Computed values

At the PBE level, L12 Co3Cr shows an atomic volume of 10.9 Å³ per atom.
According to r2SCAN+rVV10, Nb2SeS3 in Pm, No. 6 has an atomic volume of 20.5 Å³ per atom.
At the r²SCAN level, Cu2PbSiS4 in Cc, No. 9 shows an atomic volume of 20.8 Å³ per atom.
According to r²SCAN, SnYSbO6 in Pna2_1, No. 33 has an atomic volume of 12.3 Å³ per atom.